Calculated properties

[RPBE] Co diffusion along the coincidence interface of Cu(111) with O-terminated α-quartz SiO2(0001), matched at 4:1 surface cells, rotated by 0°, SiO2 strained by 2.8% and 2.8% (remark: the same calculation in r2SCAN missed its lab check; an idealized interface): diffusion activation energy along [1-21], including any defect formation = 1.38 eV
[r2SCAN] monoclinic ZrO2 (P21/c), interstitial C, net spin 1 μB at charge -1 and 0 μB at charge -2, in a metastable form at charge -1 (remark: one charge is never the lowest (negative U); such values missed their lab check): relaxation energy in charge state -1, from the equilibrium geometry of charge state -2 = 1.00 eV, HR factor, q = -1, starting at the q = -2 geometry = 24, accepting-mode phonon energy ħΩ for charge state -1, along the -1/-2 configuration coordinate = 34 meV, relaxation energy in charge state -2, from the equilibrium geometry of charge state -1 = 1.02 eV, HR factor, q = -2, starting at the q = -1 geometry = 22, accepting-mode phonon energy ħΩ for charge state -2, along the -1/-2 configuration coordinate = 40 meV
[CCSD(T)//ωB97X-D3(BJ)] gas-phase dissociative ionization e⁻ + MoCl4(OMe) → MoCl3(OMe)⁺ + Cl + 2 e⁻ (remark: not checked against measurements; some of this molecule's thresholds have a large triples correction): 0 K thermochemical limit for the reaction = 10.42 eV
[DD-RSH-CAM] cubic GaAl3P4 (P-43m), Ge replacing P, an ordered alloy (remark: this method missed its lab check): highest stable charge state = 1 e, lowest stable defect charge state = -1 e
[rev-vdW-DF2] the reaction SiH4* → SiH3* + H* on Si-terminated NbSi2(10-12) precovered with 9.1 Cl per nm², 1.53 nm² cell (remark: this method missed its lab check on clean surfaces' barriers; the layer has a lower arrangement that the search missed; the surface itself rearranges; the layer rearranges into a higher form than its reference, and a lower one may exist; the search may have missed a lower arrangement of the layer; may include a further rebuilding of the surface; the barrier may be far too high, as the top wasn't joined to the reactant; any barrier to entering the layer is left out; no saddle, as the path falls straight to the products): maximum energy along the proposed reaction path, relative to the gas-phase reactant = 0.17 eV
[r2SCAN+rVV10//rev-vdW-DF2] reaction SiBr* → Br* + Si* on Si-terminated ZrSi2(021) (axes c < a < b) (remark: not checked against measurements): reaction energy for separately adsorbed reactants and products = -0.50 eV
[HSE06 on r2SCAN geometries] amorphous 2:1:1 indium-gallium-zinc oxide, O atom (bonded to 1 In and 2 Ga at 1.85 to 2.20 Å), defect-free, quenched sample 8 (remark: such values missed their lab check; a learned potential made the glass): nuclear quadrupole coupling constant C_Q of ¹⁷O = 5.98 MHz
[RPBE on r2SCAN geometries] orthorhombic TiSi (Pnma), Re diffusing interstitially, axes b < c < a (remark: not checked against measurements): diffusion barrier along [010] = 1.14 eV, migration barrier in all three dimensions = 1.60 eV, highest saddle-point energy along the Re diffusion path relative to bulk Re = 5.88 eV, energy of the true interstitial relative to the lowest-energy configuration, in which it occupies a host site = 0.20 eV, migration barrier for purely interstitial diffusion, without occupying a host lattice site = 0.93 eV
[r2SCAN+rVV10] Mg+W co-substituted ZrO2 with the tetragonal P42/nmc structure (cation-site fractions: 6.25% Mg, 6.25% W), stress-free, one quasi-random Zr28Mg2W2O64 cell (remark: the tetragonal cell is distorted, and is tetragonal only on average): mean Z* of Mg = 2.33 e, mean Z* of Zr = 5.42 e, mean Z* of W = 6.83 e, mean Z* of O = -2.66 e
[optB88-vdW//rev-vdW-DF2] reaction Ru(CH2CHCH2)2(cod)* + O* → Ru(CH2CHCH2)(CH2CCH2)(cod)* + OH* on Ru(0001) precovered with 7.5 O per nm², 1.59 nm² cell, cod: 1,5-cyclooctadiene (remark: the same calculation in rev-vdW-DF2 missed its lab check on clean surfaces' barriers; the clean surface's cell may differ in width): transition-state energy relative to that on the clean surface, both referenced to the gas phase = 0.69 eV
[LDA] N,F-codoped monoclinic Hf0.5Zr0.5O2 (P21/c) with N on 1.56% and F on 1.56% of anion sites, stress-free, one quasi-random Hf16Zr16O62NF cell (remark: not checked against measurements): calculated E_gap (counting any defect levels) = 3.53 eV
[r2SCAN+rVV10] RuCp2 adsorbed on Ge(111), with one Cl on each top Ge atom, coverage 0.80 per nm², intact (remark: the gap nearly closes, so it's sensitive to the cell and method): surface distortion energy = 0.00 eV, adsorbate deformation energy = 0.01 eV, interaction term of the adsorption energy, with adsorbate and surface in their deformed geometries = -0.49 eV, nonlocal dispersion contribution to the adsorption energy = -0.34 eV